Simulation summary

r2SCAN+rVV10 predicts that monolayer SnSe in the SnS structure (at +4% biaxial strain, uniform polarization reversal at fixed lattice, at the transition state) (remark: not checked against measurements) has a closest Sn–Se contact around 5-coordinate Sn of 2.67 Å and a max d(Sn-Se) for CN(Sn) = 5 of 3.55 Å.